DFT results

Task: estimate the DFT (r2SCAN) result for Ag2RaGeS4 in I-42m.
Answer: nearest neighbours (Ge–S) 2.22 Å, nearest neighbours (Ag–S) 2.62 Å and nearest neighbours (Ra–S) 3.29 Å

Q: What does DFT (r2SCAN) give for Hg2V2O7 in Pnma?
A: The energy above hull is 0.0 meV/atom, the cohesive energy is 4.50 eV/atom, the density is 7.26 g/cm³ and the formation energy with spin-orbit coupling is -1.756 eV/atom.

Task: estimate the hybrid DFT (HSE06) result for Na3Ni2HfO6 in C2/m.
Answer: calculated least direct gap 0.49 eV

Task: estimate the r2SCAN+U result for Fe6O7F5 in P1.
Answer: electron mass (at 18° from [1−10]) 1.1 m_e, electron mass (at 10° from the normal to the ab plane) 1.6 m_e and electron mass (at 7° from [110]) 5.9 m_e

Q: What does DFT (r2SCAN) give for Cu2PtLa2 in C2/m?
A: The permittivity at 633 nm (ε1) is -5.5 and the permittivity at 633 nm (ε2) is 12.

Q: What does DFT (r2SCAN) give for Ni3CoAs2 in Ibam?
A: The states at the Fermi level per eV per atom of its element (Co 3d) is 0.75, the states at the Fermi level per eV per atom of its element (Ni 3d) is 0.54, the states at the Fermi level per eV per atom of its element (As 4s) is 0.034 and the states at the Fermi level per eV per atom of its element (As 4p) is 0.32.

Task: estimate the DFT (r2SCAN) result for PtPdRhW in P4mm.
Answer: states at the Fermi level 0.72 per eV per atom

Q: What does DFT (r2SCAN) give for Zr2ON2 in C2?
A: The distance to the next valence band is 0.03 eV.